Calculated properties

## NaTl₂CrCl₆ (P3̄m1), (101̄0) surface, t_film = 17.9 Å
GGA-PBEsol results
magnetic moment: 0.30 Bohr magnetons per atom

## MnPtCuAl (F4̄3m), (110) surface, t_film = 4.2 Å
vdW-DF-cx results
magnetic moment: 1.07 Bohr magnetons per atom

## NiRhF6 (P312), (11-20) surface, 9.5 Å film
r²SCAN results
magnetic moment: 0.38 Bohr magnetons per atom

## CeY₂In₃ (P4/mmm)
MS-B86bl results
remark: doubtful
magnetic moment: 0.13 Bohr magnetons per atom